Calculated properties

## hydroxylated wurtzite ZnO(0001), with 5.6 bridging OH per nm², ordered monolayer of the silanetriol C12H28O3Si (O-H* + R-Si(OH)3 → O-Si(OH)2R* + H2O, R = dodecyl), 3.7 molecules/nm², 2 per cell
BEEF-vdW on rev-vdW-DF2 geometries results
remark: this kind of calculation missed its lab check; the polar slab has an unscreened field; such changes were mostly too negative; the silanes aren't cross-linked; protons moved, so the layer isn't quite the equation's product; includes a rearrangement of the surface
ΔΦ (vacuum level shift, no band bending): 1.75 eV

## unmodified iridium (111), ordered monolayer of the phosphonic acid C10H6F17O3P (R-PO(OH)2 → RPO3H* + ½ H2, R = 1H,1H,2H,2H-perfluorodecyl), 2.62 molecules/nm², 1 per cell
r2SCAN+rVV10 on rev-vdW-DF2 geometries results
remark: this kind of calculation missed its lab check; such changes were mostly too negative
coating-induced work function change: -1.32 eV